ωB97M-V/SMD//B3LYP-D4 predicts that the oxidation of the Si–Ge bond in the SiGe cluster model Si(OH)3-Ge(GeH3)3 by H2O2 in aqueous solution (1 M etchant, +3 explicit H2O, multi-step oxidation) (remark: this method missed its lab check; ωB97M-V's barriers for Ge and SiGe are far above those from measured etch rates) has a ΔE‡_elec(gas) contribution to ΔG‡ (25 °C) of -30.3 kJ/mol, an implicit solvation contribution to the free energy barrier at 25 °C of 47.9 kJ/mol, a ΔZPVE term in ΔG‡ (25 °C) of 7.2 kJ/mol, a thermal enthalpy component of the free energy barrier at 25 °C of -6.3 kJ/mol and an entropy correction (-TΔS) to the Gibbs activation energy at 25 °C of 68.9 kJ/mol.

PBEsol ΔSCF on HSE06 geometries predicts that a Ga atom (bonded to 5 O at 1.86 to 2.02 Å; 2.4 Å from the defect's centre; at the interface) at an O vacancy (charge +2; 0.8 Å into the β-Ga2O3 from the interface) in a stack of amorphous Al2O3 film on a β-Ga2O3(-201) substrate (remark: atoms' shifts narrowly missed their lab check; one small model of the interface; the glass has partly ordered; includes a wider rearrangement of the stack) has a Ga 2p BE shift vs. the same atom without the defect of 0.78 eV, an initial-state Ga 2p binding energy shift relative to the same atom in the defect-free structure of 0.74 eV and a final-state component of the Ga 2p CLS vs. the same atom in the defect-free cell of 0.04 eV.

B3LYP-D4/C-PCM gives the reaction intermediate for Si–O bond cleavage by OH⁻ in the SiO2 cluster model SiF3-OSiH3 in aqueous solution (1 further explicit water, etchant at 1 mol/L, associative path; at this point: adduct) an internuclear distance of the scissile Si–O bond to the leaving group of 1.674 Å.

HSE06 on r2SCAN+rVV10 geometries gives vacancy-compensated La-doped Pca2₁ Hf0.5Zr0.5O2, La on 12.5% of cation sites and vacancies on 3.12% of O sites (coherent with the (111) plane of the polar phase at +2% biaxial strain, in its own most stable orientation, one SQS supercell (Hf14Zr14La4O62)) (remark: not checked against measurements; the best-oriented polar phase is strongly distorted) a computed band gap Eg (counting any defect levels) of 5.43 eV.

RPBE//r2SCAN+rVV10 gives the reaction N-TiF3* + NH3 → N-TiF2(NH2)* + HF (co-reactant's ligand exchange; following N-H* + TiF4 → N-TiF3* + HF; the grafted Ti is bonded to one N of the surface) on TiN(111) terminated by a full NH layer at the next N lattice sites (cell cross-section 0.93 nm² parallel to the surface) (remark: r2SCAN+rVV10 missed its lab check on barriers) an activation energy with respect to the adsorbed reactant of 1.10 eV, a transition-state energy relative to the separated reactants of 1.22 eV, an activation energy of the reverse reaction starting from the adsorbed products of 0.21 eV and an energetic span of the reaction path, desorption included (largest rise from any state to a later one) of 1.39 eV.

RPBE gives RuSi [Pm-3m] (one-dimensional strain normal to (100), laterally clamped) (remark: not checked against measurements; in r2SCAN an instability sets in before the peak) a theoretical strength in uniaxial strain, taken at the first true-stress peak of 42.4 GPa and a critical engineering strain εc at peak tensile stress of 39 %.

DD-PBE0 on HSE06 geometries predicts that Mn on In's site in zinc-blende InP [F-43m] (charge -1, spin 5/2, about Td symmetry, nucleus: In with 4 P at 2.54 to 2.57 Å, 4.14 Å from the atom with the most spin, mean of 12 alike) (remark: the isotropic part lacks core polarization) has a ¹¹⁵In isotropic hyperfine constant of 23.5 MHz and a ¹¹⁵In dipolar hyperfine coupling T (A∥ = A_iso + 2T) of 0.88 MHz.

PBE0-D3(BJ) on r2SCAN+rVV10 geometries predicts that the reaction W-O + NH3 → W-NH2 + H-O of one molecule with one W-O bond in amorphous WO3 (mean over 3 typical bonds) (remark: the same calculation in r2SCAN+rVV10 missed its lab check on reaction energies; a learned potential made the glass; its cells are open ones, with large voids; the search is unsure in glasses with a metal; at some sites the attacked bond doesn't fully break) has a net reaction energy E_rxn (reference: molecule in vacuum and empty glass matrix, negative values favorable) of 0.01 eV.

HSE06 on r2SCAN+rVV10 geometries predicts that a 180° domain wall on the (010) plane of Pca2_1 HfO2 (same tetragonal pattern in both domains, half-unit-cell polar-layer offset, +1.5% strain along a and 0% along b, both perpendicular to the polarization) (remark: not checked against measurements) has a computed band gap Eg (of a single domain, on the supercell's k-mesh) of 6.11 eV, a computed band gap Eg (with the walls, on the supercell's k-mesh) of 6.07 eV, a VBM position relative to the single-domain VBM of 0.06 eV and a conduction band edge energy referenced to the single-domain conduction band edge of 0.01 eV.

transition-state theory on RPBE with r2SCAN+rVV10's prefactor gives an isolated Zn adatom at the B-type step (triangular microfacet) on Ir(111) (remark: the same calculation in r2SCAN+rVV10 missed its lab check on barriers) an on-terrace surface-diffusion hopping rate per path at 25 °C of 2.1e+10 s⁻¹ and an on-terrace surface-diffusion hopping rate per path at 100 °C of 5.3e+10 s⁻¹.

r2SCAN-D4/SMD//B3LYP-D4 with no outer waters predicts that the aqueous equilibrium [Sc(H2O)7]³⁺ + C10H12N2O8⁴⁻ ⇌ [Sc(C10H12N2O8)(H2O)]⁻ + 6 H2O (ligand, in any protonation state: ethylenediaminetetraacetate) (remark: the same calculation in ωB97M-V/SMD missed its lab check; the method's mean absolute error on like measurements is 10.1 log units) has a decadic logarithm of the complexation constant at 25 °C of 62.3.

ωB97M-V/SMD//B3LYP-D4 gives Si-O bond breaking by OH⁻(aq) in SiO2 modeled as a Si(OH)3-OSiH3 cluster (6 additional explicit H₂O, etchant at 1 mol L⁻¹, associative reaction path) (remark: this method missed its lab check) a relative electronic energy of the pre-reactive complex (separated reactants set to zero) of -89.9 kJ/mol, an electronic energy of the first transition structure (Si–O formation accompanied by H transfer) measured from the reactants at infinite separation of -39.7 kJ/mol, an electronic energy of the intermediate adduct with respect to the isolated reactants of -82.9 kJ/mol, an electronic energy of the second saddle point (Si-O breaking) relative to the separated-reactant asymptote of -52.0 kJ/mol and an electronic energy change from the isolated reactants to the product complex of -92.9 kJ/mol.

DFT (r2SCAN) gives vacancy-mediated osmium diffusion in CMo [P-6m2] (on the C sublattice, in a pair with one C vacancy) (remark: this method missed its lab check) a diffusion activation energy at constant vacancy concentration of 1.95 eV.

rev-vdW-DF2//r2SCAN+rVV10 predicts that the reaction TiCl4 → TiCl3* + Cl* (dissociative adsorption) on bare InAs(110) (1.57 nm² cell) (remark: r2SCAN+rVV10 missed its lab check on barriers) has an activation energy with respect to the adsorbed reactant of 0.25 eV, a transition-state energy relative to the separated reactants of -0.55 eV, an energy barrier of the reverse step of 0.29 eV and an overall barrier height, largest energy difference between any state and a later, higher one of 0.25 eV.

LAK on r2SCAN geometries gives an O atom (bonded to 3 In and 1 Zn; 2.62 Å from the defect) at interstitial H (charge +1; as a hydroxyl; nearest metals Zn at 2.4 Å, Zn at 2.4 Å, In at 2.6 Å, Ga at 2.7 Å and In at 2.9 Å) in amorphous In-Ga-Zn oxide (In:Ga:Zn = 5:1:6) (remark: such values missed their lab check; a learned potential made the glass) an oxygen-17 quadrupolar coupling C_Q of 1.86 MHz.

DD-RSH-CAM predicts that the point defect Mn(Si) in hafnon (HfO4Si) (remark: less sure for a partly filled d or f shell; this method missed its lab check) has an E(+/0) - E_VBM of 1.79 eV, an E_CBM - E(+/0) of 7.10 eV, an E(0/-) - E_VBM of 3.18 eV, an E_CBM - E(0/-) of 5.71 eV, an E(-/2-) - E_VBM of 5.11 eV and an E_CBM - E(-/2-) of 3.78 eV.

PBEsol ΔSCF on r2SCAN+rVV10 geometries predicts that a C atom (in a molecule with no bond to the surface; bonded to 2 H, N and C; one of 2 alike) of intact adsorbed SiMe3(NEt2) on Ru(0001) surface with a monolayer of hydrogen adsorbed at fcc hollow sites (surface coverage 0.99 nm⁻²) (remark: its lab check passed, but had no case like this; at best metastable, as a reacted form is lower) has a C 1s BE (vs. EF, one-point calibration to experiment) of 284.81 eV.

DFT (r2SCAN) gives a freestanding 0.68 nm thick membrane with (112) surface orientation, made of AsNb [I4_1md] (6 atomic layers thick, different top and bottom surfaces, ordered adsorption of Cl (3.2 atoms/nm²) on the Nb-terminated top only, conduction along [1-10] at 300 K) (remark: not checked against measurements; magnetic here, unlike the bulk, perhaps spuriously; functionals differ widely on its moments; very sensitive to the Fermi level) a ballistic-limit G/W of 0.776 G₀/nm, a ballistic conductance normalised to cross-sectional area of 0.0885 ×10¹⁵ S/m², a ballistic conductance per unit area relative to bulk of 1.57, a CRTA conductivity divided by the bulk value at identical τ of 0.673 and a majority-spin ballistic conductance fraction G_maj/(G_maj + G_min) of 87 %.

DFT (r2SCAN) gives an In atom (with a share of the trapped electrons; neighbours O at 2.08, 2.09 and 2.24 Å; nearest metal In at 2.92 Å; 1.36 Å from the defect) at an O vacancy (charge 0; the missing O was bonded to 4 In; nearest metals In at 1.4 Å, In at 2.1 Å, In at 2.2 Å, In at 2.5 Å and In at 3.8 Å) in amorphous In-Ga-Zn oxide (In:Ga:Zn = 10:1:1) (remark: a learned potential made the glass; it may ionize in a larger cell) a change in s-orbital occupation in the atomic sphere relative to the same atom in the defect-free structure of 0.14.

PBEsol on HSE06 geometries gives the C(O)–C(O) pair in monoclinic O2Zr [P2_1/c] (charge +1, spin 1/2, on the O site with 3 Zr at a mean 2.09 Å and the O site with 3 Zr at a mean 2.09 Å, about C1 symmetry, nucleus: Zr with 5 O at 2.09 to 2.20 Å and 2 C at 2.24 to 2.33 Å, 2.33 Å from the atom with the most spin) (remark: hardly checked against measurements for such a metal; much of the isotropic part may be the PAW potential's error; the isotropic part is numerically unsure by about 3 MHz; the orbital term is left out, and may be large; the isotropic part lacks core polarization) a ⁹¹Zr Fermi contact term A_iso of 25.5 MHz.

hybrid DFT (HSE06) predicts that the S(O)–Zr(Si) pair in alpha-quartz O2Si (lowest formation energy configuration for each q) (remark: not checked against measurements) has an E(+/0) - E_VBM of 2.12 eV, a dε(+1/0)/dP, referenced to the VBM of 136 meV/GPa and a ∂(E_CBM − ε(+1/0))/∂P of -30 meV/GPa.

DD-r2SCAN predicts that C on O's site next to Hf on Ga's site in β-Ga2O3 [C2/m] (in its lowest form at each charge) (remark: the pair may not be bound; not checked against measurements) has a lowest diagonal component of the elastic dipole tensor in its principal axes, for charge state +1 and a Fermi level at the valence band edge (positive if it swells the crystal) of 0.8 eV, a middle of the three eigenvalues of the elastic dipole P, charge state q = +1, Fermi level pinned at the VBM, P > 0 for expansion of 18.7 eV and a maximum principal elastic dipole, charge +1, EF − E_VBM = 0 (positive for expansion) of 20.3 eV.

hybrid DFT (HSE06) gives S on N's site next to a vacancy of Al in wurtzite AlN [P63mc] (net spin 2 μB at charge 0 and 1 μB at charge -1, in a metastable form at charge -1) (remark: such values missed their lab check) a lattice relaxation energy in charge state 0, starting from the relaxed structure of charge state -1 of 0.76 eV, a Huang–Rhys factor S for relaxation in charge state 0 from the geometry of charge state -1 of 12, an effective phonon energy ħΩ in charge state 0, along the 0/-1 configuration coordinate of 56 meV, a lattice relaxation energy in charge state -1, starting from the relaxed structure of charge state 0 of 0.74 eV, a Huang–Rhys factor S for relaxation in charge state -1 from the geometry of charge state 0 of 11 and an effective phonon energy ħΩ in charge state -1, along the 0/-1 configuration coordinate of 59 meV.

r2SCAN+rVV10 predicts that the etch step (*N)2SnF2 + HF(g) + H2O(g) → (*N)SnF3···*NH + H2O(g) (HF adding across the Sn-N back bond, with H2O as the proton's relay; once the site has reacted with 1 HF; Sn in place of the reacting Si atom; the site also has a dative bond to *NH2) on (0001)-oriented β-Si3N4 covered by NH2 and NH species at respective areal densities of 6.0 and 6.0 per nm² (computational cell spanning 1.50 nm² in the surface plane) has a ZPE(TS) − ZPE(separated reactants) of 0.10 eV and a change in zero-point energy from isolated reactants to isolated products of 0.13 eV.

DD-RSH-CAM predicts that the point defect Au(i) in wurtzite BeO (remark: the guest may have taken a host atom's site) has a d_min(Au–Be), q = -1 of 2.05 Å.

hybrid DFT (HSE06) gives H at an interstitial site near the interface between HfO2/SiO2 and strained Si0.75Ge0.25(001) (in-plane lattice parameter of Si) (3.7 Å into the Si0.75Ge0.25 from interface 1, the upper (001) face of Si0.75Ge0.25 against SiO2, bonded to 2 Si at charge +1, bonded to 1 Si at charge -1) (remark: one site in one model; this method missed its lab check; includes rebonding) a mass-weighted displacement ΔQ between charge states 0 and -1 of 5.7 amu^½ Å.

rev-vdW-DF2 on r2SCAN+rVV10 geometries predicts that the reaction Se-Se + HF → Se-F + H-Se of one molecule with one Se-Se bond in amorphous As2Se3 (at one 2.35 Å bond picked for a low transition state, with the attacked Se bonded to 1 Se and 1 As, and the leaving Se to 1 Se and 1 As at an angle of 92° to the bond) (remark: barely checked against measurements; a learned potential made the glass; other bonds change too; probably about 0.2 eV too low, to judge by coupled cluster on molecules; the highest of 2 saddles; the attacked bond doesn't fully break; a higher saddle may lie on the way) has an ETS (vs. free gas + empty glass) of 1.24 eV and an Ea (from the molecule's lowest state next to the bond) of 1.64 eV.

HSE06 on r2SCAN geometries predicts that an In atom (bonded to 5 O; 3.53 Å from the defect) at an O vacancy holding two H (charge 0; as two H on metals; the missing O was bonded to 4 In; nearest metals In at 2.2 Å, In at 2.2 Å, In at 2.2 Å, In at 2.4 Å and In at 3.7 Å) in amorphous indium gallium oxide with an atomic In:Ga ratio of 3:1 (remark: such values missed their lab check, which had only other elements; a learned potential made the glass) has an indium-115 quadrupolar coupling C_Q of 314 MHz.

ωB97M-V//ωB97X-D3(BJ) predicts that the gas-phase ligand exchange RhCl3 + Si(CH3)3(N(CH3)2) → Rh(N(CH3)2)Cl2 + SiCl(CH3)3 (remark: not checked against measurements; a ground state's spin is unsure) has an enthalpy of activation at 298 K (triplet pathway, from separated reactants) of -45.7 kJ/mol.

r2SCAN-D4/SMD//B3LYP-D4 with 12 explicit outer waters predicts that the aqueous equilibrium [Ga(H2O)6]³⁺ + C6H18N4 ⇌ [Ga(C6H19N4)(OH)(H2O)2]³⁺ + 3 H2O (ligand, in any protonation state: triethylenetetramine) (remark: the same calculation in ωB97M-V/SMD missed its lab check; the method's mean absolute error on like measurements is 2.9 log units) has a decadic logarithm of the complexation constant at 25 °C of 20.9.

rev-vdW-DF2 gives an ordered monolayer of the phosphonic acid C2H7O3P (R-PO(OH)2 → RPO3H* + H*, R = ethyl, H* on a surface anion) on pristine GaN(10-10) (remark: this kind of calculation missed its lab check; at one density or more, protons moved, so the layer isn't quite the equation's product) a most favourable monolayer density in terms of energy per molecule (of 2.43, 3.04 and 4.06) of 3.04 molecules/nm².

r2SCAN molecular dynamics gives the recoil ejection of Al from the surface of clean NiAl(110) surface after addition of 4.3 Cl/nm² (kick along the outward normal to the Al atom, which has 6 Al-Ni, 4 Al-Al and 1 Al-Cl bonds to the surface and lies 1.92 Å below the highest atom, 0.92 nm² cell at 0 K) (remark: not checked against measurements) an estimated outward kinetic energy of the ejected Al atom after a recoil of 9.264 eV of 0.36 eV, an estimated outward kinetic energy of the ejected Al atom after a recoil of 9.668 eV of 0.84 eV and an estimated outward kinetic energy of the ejected Al atom after a recoil of 10.59 eV of 1.75 eV.